At the SevenNet-0 (machine-learned potential) level, LaSc₂O₄ in Cmcm, orthorhombic shows a lowest zone-center optical phonon frequency (negative if imaginary) of 63.94 cm^-1.
At the MEAM (force field) level, L12 TiPd3 in Pm-3m (+1.2% biaxial strain in the (111) plane) shows a lowest zone-center optical phonon frequency (negative if imaginary) of 126.5 cm^-1.
At the PET-OMat-S (machine-learned potential) level, NaAlSTe in I2₁2₁2₁, orthorhombic shows a lowest zone-center optical phonon frequency (negative if imaginary) of 67.24 cm^-1.
According to SevenNet-0 (machine-learned potential), Cu₂Bi₂O₇ in C2/m, monoclinic (remark: doubtful: it relaxed to a cell whose proportions differ from the given one's by over 8%) has a lowest zone-center optical phonon frequency (negative if imaginary) of -91.65 cm^-1.
According to PBE0+SOC, Li₂SiWO₆ in R3, rhombohedral has a lowest zone-center optical phonon frequency (negative if imaginary) of 152.3 cm^-1.
According to rVV10, HfZrTaSe₆ in Cm, monoclinic has a lowest zone-center optical phonon frequency (negative if imaginary) of 50.85 cm^-1.
According to DFT-r2SCAN, NaMgSbI₆ in P312, trigonal has a lowest zone-center optical phonon frequency (negative if imaginary) of 30.25 cm^-1.
According to DFT-PBEsol, SrScPt₂Ga₂ in P3̄m1, trigonal has a lowest zone-center optical phonon frequency (negative if imaginary) of 63.68 cm^-1.
According to rVV10, LaRuZn₄ in F4̄3m, cubic has a lowest zone-center optical phonon frequency (negative if imaginary) of 74.73 cm^-1.
At the MACE-MPA-0 (machine-learned potential) level, Au₂In₂SnSb in R3m, rhombohedral shows a lowest zone-center optical phonon frequency (negative if imaginary) of 32.19 cm^-1.
At the PET-OMat-S (machine-learned potential) level, Co₃Pb in Cmcm, orthorhombic shows a lowest zone-center optical phonon frequency (negative if imaginary) of 54.96 cm^-1.
At the DFT-r2SCAN level, L10 FeNi in P4/mmm (at 4 GPa) shows a lowest zone-center optical phonon frequency (negative if imaginary) of 216.7 cm^-1.
According to PET-OMat-S (machine-learned potential), IrCo4Al5 in P4/mmm has a lowest zone-center optical phonon frequency (negative if imaginary) of 83.71 cm^-1.
According to SevenNet-0 (machine-learned potential), LiIrF6 in R-3m has a lowest zone-center optical phonon frequency (negative if imaginary) of -239.9 cm^-1.
At the PET-OMat-S (machine-learned potential) level, Rh5Cu2 in Immm shows a lowest zone-center optical phonon frequency (negative if imaginary) of 71.37 cm^-1.
According to N12, Li₄UO₅ in I4/m, tetragonal (under biaxial strain of +2.25% in the (001) plane) has a lowest zone-center optical phonon frequency (negative if imaginary) of 138.3 cm^-1, an average high-frequency dielectric constant of 4.163, a directionally averaged long-wavelength refractive index of 2.040 and a birefringence Δn (ne − no) of 0.087.